First-principles data

orthorhombic CuNiSbS3 (#19)
functional: r²SCAN
electron-phonon coupling strength calculated with r2SCAN at a hole concentration of 0.1 per atom: 0.41
logarithmic average phonon frequency ω_log at 0.1 holes per atom in r2SCAN: 13.3 meV
anisotropic Tc at a doping of 0.1 holes per atom (r2SCAN): 0.7 K
superconducting critical temperature Tc at a hole concentration of 0.1 per atom in r2SCAN: 0.6 K

Y4NiGa3 (Pmm2)
functional: r²SCAN
E_form: -0.6 eV atom⁻¹

trigonal Ge2Sb2Se5 (#164)
functional: rev-vdW-DF2
volume per atom: 25 Å^3/atom

orthorhombic lithium titanosilicate (#62)
functional: r²SCAN
modulus of rigidity (G): 68 GPa
Young modulus: 169 GPa

Cd4BeSe5 (I-4)
functional: r²SCAN+rVV10
calculated density: 5.54 g/cm^3
formation energy with respect to competing phases: 15 meV atom⁻¹
cohesive energy (E_coh): 3.03 eV atom⁻¹

C49 hafnium digermanide
functional: r²SCAN+rVV10
spectral width of the hyperbolic region: 0.00 eV
C* (CIE L*C*h): 3
lightness L*: 80
redness (a*): 0.00
CIELAB b*: 3
minimum principal-axis plasma energy ħω_p,min: 2.47 eV

tetragonal PbTiO3 (P4mm), temperature: 300
functional: PBEsol
phonon contribution to the thermal conductivity along c at room temperature (Peierls–Boltzmann equation, GGA-PBEsol): 3.24 W/mK
expt.: thermal conductivity 2 W/(m K) (single crystal)

Cu2ZnSiTe4 (I-4), temperature: 600, bands: hse06, carriers: electrons, doping: 19
functional: r²SCAN's bands fitted to HSE06's (with spin-orbit coupling)
HSE06 band gap of the underlying bands, including spin–orbit coupling: 1.08 eV

rhombohedral Mg4HgS5 (#160)
functional: HSE06
lattice thermal conductivity along the most conductive direction at room temperature from the Boltzmann transport equation with HSE06: 10.86 W/mK

(110)-oriented tetragonal HgSnAs2 surface (#122)
functional: r²SCAN+rVV10
specific surface energy: 0.6 J m-2

triclinic iron titanium trioxide (#2)
functional: r²SCAN+U
largest local moment: 3.42 μ_B
magnetisation μ0M: 0.00 T
E(lowest non-FM order) − E(FM): -3 meV per magnetic atom
expt.: FeTiO3 (R-3): ordered moment 4 μB (for Fe, approximate, neutron diffraction)

AgTe3 (Im-3m)
functional: r²SCAN
bulk modulus B0: 56 GPa

orthorhombic ScNb2C3 (#62), anion: C
functional: r²SCAN
energy change on hydrolysis to give CH4: -3.23 eV per H₂O

monoclinic NbSbO5 (#15)
functional: r²SCAN
bulk modulus B0: 203 GPa

orthorhombic Li4CaGa (#74)
functional: r²SCAN
calculated density: 1.85 g/cm^3
formation energy with respect to competing phases: 33 meV atom⁻¹
cohesive energy (E_coh): 2.03 eV atom⁻¹
DOS at EF: 0.41 per eV per atom

In2Te (P-3m1)
functional: r²SCAN
E_form: -0.3 eV atom⁻¹
expt.: In2Te (orthorhombic, Pnnm): formation enthalpy -79.9 kJ/mol (298 K)